{"formula": "Sc2Al3Si2", "sg": "C2/m", "xc": "DFT-r2SCAN", "elastic stiffness C11 [GPa]": 217, "elastic stiffness C12 [GPa]": 53.5, "elastic stiffness C13 [GPa]": 37.8, "elastic stiffness C22 [GPa]": 196, "elastic stiffness C23 [GPa]": 70.9, "elastic stiffness C33 [GPa]": 188}
{"formula": "VRhSi", "sg": "Pnma, No. 62", "xc": "DFT-r2SCAN", "elastic stiffness C44 [GPa]": 112, "elastic stiffness C55 [GPa]": 94.3, "elastic stiffness C66 [GPa]": 124}
{"formula": "LuCoSi", "sg": "Pnma, No. 62", "xc": "DFT-r2SCAN", "elastic stiffness C44 [GPa]": 98.4, "elastic stiffness C55 [GPa]": 76.4, "elastic stiffness C66 [GPa]": 85.7}
{"formula": "C9H10NO12Pr", "sg": "P-1, No. 2", "xc": "r2SCAN+rVV10", "elastic stiffness C11 [GPa]": 33.9, "elastic stiffness C12 [GPa]": 23.4, "elastic stiffness C13 [GPa]": 29.8, "elastic stiffness C22 [GPa]": 82.4, "elastic stiffness C23 [GPa]": 19.2, "elastic stiffness C33 [GPa]": 78.9}
{"formula": "V3W5", "sg": "Im-3m, No. 229", "xc": "DFT-r2SCAN", "elastic stiffness C11 [GPa]": 452, "elastic stiffness C12 [GPa]": 190, "elastic stiffness C44 [GPa]": 83.6}
{"formula": "In2HfI6", "sg": "R-3, No. 148", "xc": "r2SCAN+rVV10", "elastic stiffness C15 [GPa]": 1.9}
{"formula": "CsKAgSb", "sg": "P21/m, No. 11", "xc": "r2SCAN+rVV10", "elastic stiffness C44 [GPa]": 19.4, "elastic stiffness C55 [GPa]": 9.4, "elastic stiffness C66 [GPa]": 7.5, "elastic stiffness C15 [GPa]": -4.4, "elastic stiffness C25 [GPa]": 4.1, "elastic stiffness C35 [GPa]": 3.1}
{"formula": "Ti2Pd4In3", "sg": "C2/m, No. 12", "xc": "DFT-r2SCAN", "elastic stiffness C46 [GPa]": -13.9}
{"formula": "RbNa7Co2O6", "sg": "C2/m, No. 12", "xc": "r2SCAN+U", "elastic stiffness C46 [GPa]": 2.6}
{"formula": "TaNb6Al", "sg": "Cmmm", "xc": "DFT-r2SCAN", "elastic stiffness C11 [GPa]": 227, "elastic stiffness C12 [GPa]": 144, "elastic stiffness C13 [GPa]": 137, "elastic stiffness C22 [GPa]": 238, "elastic stiffness C23 [GPa]": 132, "elastic stiffness C33 [GPa]": 248}
{"formula": "MgNiIrAl", "sg": "F-43m, No. 216", "xc": "DFT-r2SCAN", "elastic stiffness C11 [GPa]": 207, "elastic stiffness C12 [GPa]": 131, "elastic stiffness C44 [GPa]": 112}
{"formula": "Ca11Fe2N10", "sg": "Cm, No. 8", "xc": "DFT-r2SCAN", "elastic stiffness C46 [GPa]": -3.1}
{"formula": "Y3Si2O6Cl5", "sg": "C2/m, No. 12", "xc": "DFT-r2SCAN", "elastic stiffness C44 [GPa]": 17.6, "elastic stiffness C55 [GPa]": 39.8, "elastic stiffness C66 [GPa]": 16.9, "elastic stiffness C15 [GPa]": -1.1, "elastic stiffness C25 [GPa]": -2.0, "elastic stiffness C35 [GPa]": 0.8}
{"formula": "HfZr3Se8", "sg": "R-3m, No. 166", "xc": "r2SCAN+rVV10", "elastic stiffness C11 [GPa]": 116, "elastic stiffness C12 [GPa]": 24.7, "elastic stiffness C13 [GPa]": 9.3, "elastic stiffness C33 [GPa]": 33.6, "elastic stiffness C44 [GPa]": 4.1, "elastic stiffness C14 [GPa]": 1.0}
{"formula": "In6MoO12", "sg": "R-3", "xc": "DFT-r2SCAN", "elastic stiffness C15 [GPa]": 7.9}
{"formula": "AgOF", "sg": "P-1, No. 2", "xc": "DFT-r2SCAN", "elastic stiffness C11 [GPa]": 56.3, "elastic stiffness C12 [GPa]": 57.7, "elastic stiffness C13 [GPa]": 21.9, "elastic stiffness C22 [GPa]": 77.9, "elastic stiffness C23 [GPa]": 28.4, "elastic stiffness C33 [GPa]": 47.2}
{"formula": "C12H13NO4", "sg": "P-1, No. 2", "xc": "r2SCAN+rVV10", "elastic stiffness C45 [GPa]": -0.7, "elastic stiffness C46 [GPa]": 3.9, "elastic stiffness C56 [GPa]": 2.6}
{"formula": "Mg3PtGa3Ge2", "sg": "P-62m, No. 189", "xc": "DFT-r2SCAN", "elastic stiffness C11 [GPa]": 139, "elastic stiffness C12 [GPa]": 56.5, "elastic stiffness C13 [GPa]": 55.7, "elastic stiffness C33 [GPa]": 142, "elastic stiffness C44 [GPa]": 37.7}
{"formula": "Sc8HfZr2", "sg": "C2/m", "xc": "DFT-r2SCAN", "elastic stiffness C44 [GPa]": 41.3, "elastic stiffness C55 [GPa]": 20.7, "elastic stiffness C66 [GPa]": 43.7, "elastic stiffness C15 [GPa]": -9.0, "elastic stiffness C25 [GPa]": -0.8, "elastic stiffness C35 [GPa]": 9.0}
{"formula": "Ni2CoTe4", "sg": "Imma, No. 74", "xc": "DFT-r2SCAN", "elastic stiffness C44 [GPa]": 34.4, "elastic stiffness C55 [GPa]": 37.0, "elastic stiffness C66 [GPa]": 42.7}
{"formula": "Y2HfP3", "sg": "P-3m1, No. 164", "xc": "DFT-r2SCAN", "elastic stiffness C11 [GPa]": 204, "elastic stiffness C12 [GPa]": 52.3, "elastic stiffness C13 [GPa]": 69.2, "elastic stiffness C33 [GPa]": 190, "elastic stiffness C44 [GPa]": 93.5, "elastic stiffness C14 [GPa]": 26.0}
{"formula": "CuFeF5", "sg": "P-1, No. 2", "xc": "r2SCAN+U", "elastic stiffness C44 [GPa]": 62.3, "elastic stiffness C55 [GPa]": 35.3, "elastic stiffness C66 [GPa]": 27.8, "elastic stiffness C14 [GPa]": 15.7, "elastic stiffness C15 [GPa]": -17.8, "elastic stiffness C16 [GPa]": -10.8}
{"formula": "AgZn5Al6", "sg": "Cmmm, No. 65", "xc": "DFT-r2SCAN", "elastic stiffness C11 [GPa]": 173, "elastic stiffness C12 [GPa]": 50.9, "elastic stiffness C13 [GPa]": 49.2, "elastic stiffness C22 [GPa]": 172, "elastic stiffness C23 [GPa]": 49.9, "elastic stiffness C33 [GPa]": 167}
{"formula": "CuHg2GaTe4", "sg": "I-42m, No. 121", "xc": "r2SCAN+rVV10", "elastic stiffness C11 [GPa]": 63.5, "elastic stiffness C12 [GPa]": 41.2, "elastic stiffness C13 [GPa]": 42.1, "elastic stiffness C33 [GPa]": 66.4, "elastic stiffness C44 [GPa]": 25.1, "elastic stiffness C66 [GPa]": 26.3}
{"formula": "211 MAX phase Zr2AlC", "xc": "DFT-r2SCAN", "elastic stiffness C11 [GPa]": 275, "elastic stiffness C12 [GPa]": 65.5, "elastic stiffness C13 [GPa]": 66.3, "elastic stiffness C33 [GPa]": 241, "elastic stiffness C44 [GPa]": 94.2}
{"formula": "C10H12CdN10O12", "sg": "P-1, No. 2", "xc": "r2SCAN+rVV10", "elastic stiffness C11 [GPa]": 21.0, "elastic stiffness C12 [GPa]": 19.4, "elastic stiffness C13 [GPa]": 24.8, "elastic stiffness C22 [GPa]": 84.5, "elastic stiffness C23 [GPa]": 32.6, "elastic stiffness C33 [GPa]": 40.7}
{"formula": "CoZnSn", "sg": "Cmcm, No. 63", "xc": "DFT-r2SCAN", "elastic stiffness C44 [GPa]": 64.3, "elastic stiffness C55 [GPa]": 99.5, "elastic stiffness C66 [GPa]": 72.7}
{"formula": "KCa2(HPO4)(H2PO4)3·2H2O", "sg": "P1, No. 1", "xc": "DFT-r2SCAN", "elastic stiffness C44 [GPa]": 22.9, "elastic stiffness C55 [GPa]": 26.1, "elastic stiffness C66 [GPa]": 22.3, "elastic stiffness C14 [GPa]": 2.2, "elastic stiffness C15 [GPa]": 4.1, "elastic stiffness C16 [GPa]": 0.0}
{"formula": "C6H10O6", "sg": "C2", "xc": "r2SCAN+rVV10", "elastic stiffness C11 [GPa]": 102, "elastic stiffness C12 [GPa]": 6.1, "elastic stiffness C13 [GPa]": 0.8, "elastic stiffness C22 [GPa]": 22.0, "elastic stiffness C23 [GPa]": 12.2, "elastic stiffness C33 [GPa]": 24.9}
{"formula": "Cs4ZnO3", "sg": "P21/c, No. 14", "xc": "r2SCAN+rVV10", "elastic stiffness C44 [GPa]": 10.4, "elastic stiffness C55 [GPa]": 13.3, "elastic stiffness C66 [GPa]": 7.3, "elastic stiffness C15 [GPa]": 3.4, "elastic stiffness C25 [GPa]": 4.0, "elastic stiffness C35 [GPa]": 2.4}
{"formula": "ZrCo4Al8", "sg": "I4/mmm, No. 139", "xc": "DFT-r2SCAN", "elastic stiffness C11 [GPa]": 330, "elastic stiffness C12 [GPa]": 80.7, "elastic stiffness C13 [GPa]": 64.8, "elastic stiffness C33 [GPa]": 320, "elastic stiffness C44 [GPa]": 82.6, "elastic stiffness C66 [GPa]": 101}
{"formula": "Tb2AuAl6Si4", "sg": "R-3m, No. 166", "xc": "DFT-r2SCAN", "elastic stiffness C11 [GPa]": 164, "elastic stiffness C12 [GPa]": 61.0, "elastic stiffness C13 [GPa]": 53.5, "elastic stiffness C33 [GPa]": 156, "elastic stiffness C44 [GPa]": 55.7, "elastic stiffness C14 [GPa]": 13.9}